Calculated properties

monoclinic hafnium oxide, defect pair of a Mg-for-Hf substitution and an interstitial H atom, μ_tot(q = 0) = 1 μB, μ_tot(q = -1) = 0 μB | HISS (remark: one charge is never the lowest (negative U); from an extrapolated curve; such barriers missed their lab check, and real ones can be far lower) | Marcus electron-capture barrier, q = 0 2.17 eV
4H-SiC in P63mc, As on Si's site next to Cl on C's site, on the hexagonal site of Si and the quasi-cubic site of C, net spin 0 μB at charge +2 and 1 μB at charge +1, in a metastable form at charge +1 | HSE06 (remark: other motions may carry the capture; the carrier moves to other atoms on the way, and a lower barrier may exist; such barriers missed their lab check, and real ones can be far lower) | Marcus electron-capture barrier, q = +2 0.02 eV
alpha-quartz silica, defect pair of an Al-for-Si substitution and a Zr-for-Si substitution, μ_tot(q = 0) = 1 μB, μ_tot(q = -1) = 0 μB | DD-r2SCAN (remark: the pair isn't bound at some charges; such barriers missed their lab check, and real ones can be far lower) | Marcus hole-capture barrier, q = -1 0.44 eV
baddeleyite (zirconia), Cu-for-Zr substitution, μ_tot(q = -2) = 1 μB, μ_tot(q = -3) = 0 μB | HSE06 (remark: the host also self-traps holes; such barriers missed their lab check, and real ones can be far lower) | Marcus hole-capture barrier, q = -3 2.10 eV
3C-gallium phosphide, Ga-on-P antisite, μ_tot(q = 0) = 2 μB, μ_tot(q = -1) = 1 μB | HSE06 (remark: the spin is unsure; the carrier changes its orbital on the way; such barriers missed their lab check, and real ones can be far lower) | Marcus electron-capture barrier, q = 0 1.16 eV | Marcus hole-capture barrier, q = -1 0.31 eV
beta-Ga2O3 in C2/m, S on O's site next to a vacancy of Ga, on the Ga site with 4 O neighbours at a mean 1.84 Å and the O site with 3 Ga neighbours at a mean 1.87 Å, net spin 0 μB at charge +1 and 1 μB at charge 0 | DD-r2SCAN (remark: one charge is never the lowest (negative U); the same atoms are lower as another defect; a lower electronic state was found; it has rearranged away from the named sites; the host also self-traps holes; from an extrapolated curve; such barriers missed their lab check, and real ones can be far lower) | Marcus hole-capture barrier, q = 0 0.19 eV
IGZO in P2/m, #10, defect pair of an Al-for-Ga substitution and an O self-interstitial, ordered cation arrangement, net magnetization 1 μB (q = +1), 0 μB (q = 0) | HSE06 (remark: from an extrapolated curve; such barriers missed their lab check, and real ones can be far lower) | Marcus electron-capture barrier, q = +1 0.16 eV | classical activation energy for hole capture at charge 0, from the CC diagram 0.05 eV | Marcus hole-capture barrier, q = 0 0.07 eV
bixbyite indium oxide, Na-for-In substitution, on In bonded to 6 O at 2.18 Å on average, magnetization 1 μB per cell at charge -1 and 0 μB per cell at charge -2 | DD-r2SCAN (remark: one charge is never the lowest (negative U); the carrier changes its orbital on the way; the host also self-traps holes; such barriers missed their lab check, and real ones can be far lower) | Marcus hole-capture barrier, q = -2 0.07 eV
HZO in Pc, #7, vacancy on the Hf sublattice, μ_tot(q = -3) = 1 μB, μ_tot(q = -4) = 0 μB | r2SCAN (remark: one charge is never the lowest (negative U); the carrier changes its orbital on the way; the host also self-traps holes; such barriers missed their lab check, and real ones can be far lower) | Marcus hole-capture barrier, q = -4 0.01 eV